At the r²SCAN level, a nearest-neighbor Cl_Te–Va_Cd pair in sphalerite-type cadmium telluride (charge -1, atom: Te with 3 Cd at 2.77 to 2.79 Å, 2.5 Å from the defect) shows a ground-state Bader charge of Te of -0.52 e and a change in Te Bader charge relative to the perfect crystal of 0.08 e.